First-principles data

We ran vdW-DF-C09 on CoFeNiPt (space group P2/m, monoclinic) (ε_biax = -1% in the (100) plane) and found that its density of states within about 0.2 eV of the Fermi level is 0.893 states/eV per atom, its mean Fermi velocity is 3.282 10⁵ m/s, its spin polarisation near the Fermi level is -53.96 % and its largest spin moment on one atom is 2.802 μB.